Simulation summary

With r²SCAN, we obtain for Fr2RbGdF6 [Fm-3m] a number of electrons in occupied 2p states per F atom of 5.7 and a fluorine 2p band centre (filled states only, valence band top at zero) of -1.48 eV.
Calculations on Ir2Ga5 [C2/c] with r²SCAN yield an interband ε2 at 0.5 eV of 10, an interband ε2 at 0.75 eV of 14, an interband ε2 at 1 eV of 21, an interband ε2 at 1.25 eV of 20, an interband ε2 at 1.5 eV of 22 and an interband ε2 at 2 eV of 23.
With HSE06, we obtain for CaYAsS [R3m] a theoretical direct band gap of 1.80 eV and a theoretical SOC-corrected band gap of 0.91 eV.
With r²SCAN, we obtain for CoNi4Al5 [P4/mmm] a ΔEf of -0.65 eV/atom.